Calculated properties

With ωB97M-V, we obtain for the gas-phase reaction SnH2 → Sn + H2 (remark: not checked against measurements; spin-contaminated; the products need a change of spin) a one-step enthalpy of the transition state relative to the reactants at 298 K of 131.5 kJ mol⁻¹, a one-step free-energy barrier, ΔG‡, at T = 298 K and p = 1 bar of 133 kJ mol⁻¹, a one-step free-energy barrier, ΔG‡, at T = 500 K and p = 1 bar of 134 kJ mol⁻¹, a one-step free-energy barrier, ΔG‡, at T = 700 K and p = 1 bar of 135 kJ mol⁻¹ and a Δ‡S (one step, 298 K, 1 bar) of -4 J/(mol K).

Calculations on the abstraction reaction ScCl<sub>3</sub> + H → ScCl<sub>2</sub> + HCl in the gas phase with ωB97M-V//ωB97X-D3(BJ) (remark: this method missed its lab check on activation energies; the saddle lies below the separated products) yield a ΔH‡(298 K) relative to separated reactants on the doublet surface of 5.8 kJ mol⁻¹.

Calculations on the gas-phase silylation WH2Cp2 + Si2H6 → WH(SiH3)Cp2 + SiH4 with PW6B95-D3(BJ)//ωB97X-D3(BJ) (remark: not checked against measurements; a lower saddle may exist) yield a ΔH‡(298 K) relative to separated reactants on the singlet surface of 165.6 kJ mol⁻¹.

With CCSD(T)//ωB97X-D3(BJ), we obtain for the gas-phase abstraction AlF3 + SiCl3 → AlF2 + SiCl3F (remark: the same calculation in ωB97M-V missed its lab check on activation energies; a lower saddle may exist) a ΔH‡(298 K) relative to separated reactants on the doublet surface of 26.0 kJ mol⁻¹.

With CCSD(T)//PBE0-D3(BJ), we obtain for the gas-phase reaction SiH3(CF3) → SiH2 + CHF3 (remark: the same calculation in ωB97M-V missed its lab check) a one-step enthalpy of the transition state relative to the reactants at 298 K of 302.5 kJ mol⁻¹.

With CCSD(T)//ωB97X-D3(BJ), we obtain for the gas-phase ligand-exchange reaction of WO<sub>2</sub>Cl<sub>2</sub> with SiH<sub>3</sub>N(CH<sub>3</sub>)<sub>2</sub> to form WO<sub>2</sub>(N(CH<sub>3</sub>)<sub>2</sub>)Cl and SiH<sub>3</sub>Cl (remark: not checked against measurements; its basis overbinds saddles with such heavy atoms, so the barrier is probably too low) a ΔH‡(298 K) relative to separated reactants on the singlet surface of 3.6 kJ mol⁻¹.

With CCSD(T)//PBE0-D3(BJ), we obtain for the gas-phase reaction AsH2(vinyl) → AsH + C2H4 (remark: not checked against measurements; the products need a change of spin) a one-step enthalpy of the transition state relative to the reactants at 298 K of 168.2 kJ mol⁻¹.

Calculations on the gas-phase reaction Nb(OEt)5 → Nb(OH)(OEt)4 + C2H4 with ωB97M-V//PBE0-D3(BJ) (remark: not checked against measurements) yield a one-step enthalpy of the transition state relative to the reactants at 298 K of 258.0 kJ mol⁻¹, a one-step free-energy barrier, ΔG‡, at T = 298 K and p = 1 bar of 255 kJ mol⁻¹, a one-step free-energy barrier, ΔG‡, at T = 500 K and p = 1 bar of 252 kJ mol⁻¹ and a one-step free-energy barrier, ΔG‡, at T = 700 K and p = 1 bar of 250 kJ mol⁻¹.

Calculations on the gas-phase reaction WO2Cl2 + SiH4 → WO2HCl + SiH3Cl with ωB97M(2)//PBE0-D3(BJ) (remark: not checked against measurements) yield an enthalpy of activation, ΔH‡, at T = 298 K for a single step, with separated reactants as the zero of enthalpy of 103.9 kJ mol⁻¹.

With ωB97M-V//ωB97X-D3(BJ), we obtain for the gas-phase protolysis AlH(CH3)2 + H2O2 → Al(CH3)2(OOH) + H2 (remark: this method missed its lab check on activation energies) a ΔH‡(298 K) relative to separated reactants on the singlet surface of -22.8 kJ mol⁻¹.

Calculations on the insertion reaction SiCl(CH<sub>3</sub>)<sub>3</sub> + SiH<sub>2</sub> → CH<sub>3</sub>SiH<sub>2</sub>SiCl(CH<sub>3</sub>)CH<sub>3</sub> in the gas phase with PW6B95-D3(BJ)//ωB97X-D3(BJ) (remark: the same calculation in ωB97M-V missed its lab check on activation energies) yield a ΔH‡(298 K) relative to separated reactants on the singlet surface of 15.0 kJ mol⁻¹.

With ωB97M-V//ωB97X-D3(BJ), we obtain for the gas-phase ligand-exchange reaction SiH<sub>2</sub>I<sub>2</sub> + SiH<sub>2</sub>Cl<sub>2</sub> → SiHClI<sub>2</sub> + SiH<sub>3</sub>Cl (remark: not checked against measurements) a ΔH‡(298 K) relative to separated reactants on the singlet surface of 170.8 kJ mol⁻¹.

With r2SCAN-D4//ωB97X-D3(BJ), we obtain for the homogeneous gas-phase protolytic reaction between ScCl<sub>3</sub> and HCOOH producing Sc(HCOO)Cl<sub>2</sub> and HCl (remark: the same calculation in ωB97M-V missed its lab check on activation energies; the saddle lies below the separated products) a ΔH‡(298 K) relative to separated reactants on the singlet surface of -78.4 kJ mol⁻¹.

Calculations on the gas-phase protolysis CoCp(CO)2 + HCl → CoCl(CO)2 + CpH with r2SCAN-D4//ωB97X-D3(BJ) (remark: the same calculation in ωB97M-V missed its lab check on activation energies) yield a ΔH‡(298 K) relative to separated reactants on the singlet surface of 105.6 kJ mol⁻¹.

Calculations on the gas-phase reaction Mo(cyclo[CH2CHCHCHCHCHCH])(CO)2 + Si(OH)(NH2)3 → MoH(cyclo[CH2CHCHCHCHCHCH])(OSi(NH2)3)(CO)2 (second reactant: a molecular model of a silanol on nitride; surface modeled: silicon nitride) with PBE0-D3(BJ)//ωB97X-D3(BJ) (remark: not checked against measurements) yield a ΔH‡(298 K) relative to separated reactants on the singlet surface of -1.0 kJ mol⁻¹.

Calculations on the gas-phase reaction CoCp(CO) + SiH3OH → CoH(OSiH3)Cp(CO) (second reactant: a molecular model of a lone silanol, in its smallest model; surface modeled: silica) with PW6B95-D3(BJ)//ωB97X-D3(BJ) (remark: not checked against measurements) yield a ΔH‡(298 K) relative to separated reactants on the singlet surface of 99.4 kJ mol⁻¹.

With PW6B95-D3(BJ)//ωB97X-D3(BJ), we obtain for the gas-phase abstraction reaction of ZnCl<sub>2</sub> with SiH<sub>3</sub> to give ZnCl and SiH<sub>3</sub>Cl (remark: the same calculation in ωB97M-V missed its lab check on activation energies) a ΔH‡(298 K) relative to separated reactants on the doublet surface of -3.4 kJ mol⁻¹.

Calculations on the gas-phase addition reaction of MoOF<sub>4</sub> with HI giving Mo(OH)F<sub>4</sub>I with PBE0-D3(BJ)//ωB97X-D3(BJ) (remark: not checked against measurements) yield a ΔH‡(298 K) relative to separated reactants on the singlet surface of 102.3 kJ mol⁻¹.

Calculations on the protolysis reaction NbF<sub>5</sub>(g) + (CH<sub>3</sub>)<sub>3</sub>CNH<sub>2</sub>(g) → Nb((CH<sub>3</sub>)<sub>3</sub>CNH)F<sub>4</sub>(g) + HF(g) with ωB97M-V//ωB97X-D3(BJ) (remark: this method missed its lab check on activation energies; the saddle lies below the separated products) yield a ΔH‡(298 K) relative to separated reactants on the singlet surface of 33.2 kJ mol⁻¹.

With ωB97M(2)//PBE0-D3(BJ), we obtain for the gas-phase reaction PF3 + H2O → PF2(OH) + HF (remark: not checked against measurements; the barrier from the reactants' complex may be much higher) an enthalpy of activation, ΔH‡, at T = 298 K for a single step, with separated reactants as the zero of enthalpy of 139.1 kJ mol⁻¹.

Calculations on the gas-phase reaction AlH2(OEt) → AlH2(OH) + C2H4 with PBE0-D3(BJ) (remark: not checked against measurements) yield a one-step enthalpy of the transition state relative to the reactants at 298 K of 263.1 kJ mol⁻¹ and a Δ‡S (one step, 298 K, 1 bar) of 0 J/(mol K).

With RPBE//PBE0-D3(BJ), we obtain for the gas-phase reaction Si(CH3)3(N(C(CH3)(NCH(CH3)2))(CH(CH3)2)) → Si(CH3)3(N(C(CH3)(NH))(CH(CH3)2)) + CH3CHCH2 (remark: the same calculation in ωB97M-V missed its lab check on main-group barriers) an Eyring activation enthalpy at 298 K (single step) of 237.6 kJ mol⁻¹.

Calculations on the homogeneous gas-phase protolytic reaction between WCl<sub>6</sub> and HI producing WCl<sub>5</sub>I and HCl with PW6B95-D3(BJ)//ωB97X-D3(BJ) (remark: the same calculation in ωB97M-V missed its lab check on activation energies) yield a ΔH‡(298 K) relative to separated reactants on the singlet surface of 117.7 kJ mol⁻¹.

With RPBE//PBE0-D3(BJ), we obtain for the gas-phase reaction CH3CH(CH3)OH → CH3CHCH2 + H2O (remark: the same calculation in ωB97M-V missed its lab check on main-group barriers) an Eyring activation enthalpy at 298 K (single step) of 228.2 kJ mol⁻¹.